First-principles data

PET-OMAD-S (machine-learned potential) run on tetragonal CsO2, -3.6% biaxial strain in the (001) plane, other dimensions held finished: E_strain = 12.71 meV per atom, average in-plane stress (σ_xx + σ_yy)/2 (tensile > 0) = -2.873 GPa